Computed values

formula & space group & case & theory & remark & result \\
\hline
Ti$_3$SiB & No. 63 & at a pressure of 6 GPa & DFT (PBEsol) & - & density of states within about 0.2 eV of the Fermi energy 0.646 states/eV per atom \\
Fe$_3$Pd$_5$ & No. 123 & -2.4% [100] uniaxial strain & MS0 & - & density of states within about 0.2 eV of the Fermi energy 0.579 states/eV per atom; spin polarization around the Fermi energy -44.63 %; maximum local spin moment 3.200 μ_B \\
In$_2$Au$_2$Sn & No. 156 & - & hybrid DFT (HSE06) & doubtful & density of states within about 0.2 eV of the Fermi energy 0.344 states/eV per atom \\
Ru$_2$PtPdNi$_4$ & No. 25 & - & DFT (r2SCAN) & - & density of states within about 0.2 eV of the Fermi energy 1.612 states/eV per atom \\
WFe3 & P4/mmm & - & PBEsol+SOC & - & density of states within about 0.2 eV of the Fermi energy 0.732 states/eV per atom; maximum local spin moment 2.553 μ_B; maximum absolute site-resolved orbital moment m$_{orb}$ 0.074 μ_B \\
Pd4SnSb & P4mm & on the lattice of Ag4SnSb & DFT (r2SCAN) & - & density of states within about 0.2 eV of the Fermi energy 0.490 states/eV per atom \\
Ta3Sn & Pm-3n & at 8 GPa & r2SCAN-L & - & density of states within about 0.2 eV of the Fermi energy 1.111 states/eV per atom \\
ScPt$_6$Ga & No. 123 & - & optB88-vdW & - & density of states within about 0.2 eV of the Fermi energy 0.659 states/eV per atom \\